DFT results

BEEF-vdW gives palladium-site tungsten (WPd) (site 2 of 2) in TiAl3-type InPd₃ (1 in 24) a density of states within about 0.4 eV of the Fermi level of 0.523 states/eV per atom.
r²SCAN gives gallium-site indium (InGa) in chalcopyrite GaAgS₂ (6.25% In) a calculated widest gap near the Fermi level of 1.507 eV and a calculated gap between filled and empty levels of 1.507 eV. In experiments on undoped GaAgS2 (chalcopyrite, I-42d), the band gap is 2.73 eV (300 K).